Calculated properties

When hexagonal BaLiSb (space group P6_3/mmc) is calculated with r2SCAN with the gap of HSE06, with independent particles, the film extinction coefficient at 365 nm is 1.55 and the film n at 365 nm is 2.40.